Simulation summary

wurtzite AlN [P63mc], O on N's site next to a vacancy of Al, charge 0, Cs symmetry by PBEsol at r²SCAN's lattice (remark: the ground state's spin is unsure) → average distance between the defect O atom and 3 neighboring Al atoms 1.825 angstrom